Computed values

compound, symmetry, case, functional, remark, result
Al6LuTh, "P-6m2, hexagonal", "neutral lutetium antisite on the aluminum site (12-fold site), supercell size: 24 atoms", r²SCAN, -, average outward movement of the atoms coordinating the defect site 0.030 Å; maximum displacement of a host atom from its unrelaxed position 0.248 Å
Al2CS, "P3m1, trigonal", "(11-20)-oriented surface, slab thickness = 3.5 Å", LDA, doubtful: it includes the strain energy of another functional's geometry, E_surf 1.10 J m⁻²
Al2GaInSe2Te2, "C2, monoclinic", -, MACE-MPA-0 (machine-learned potential), -, largest normal-mode wavenumber at the simulation cell's Brillouin-zone center 318.4 cm-1
NiZr2, "I4/mcm, tetragonal", "(101)-oriented surface, slab thickness = 6.0 Å", GGA-PBE, -, "near-Fermi-level density of states (DOS, window half-width ≈ 0.2 eV) 1.174 states/eV per atom"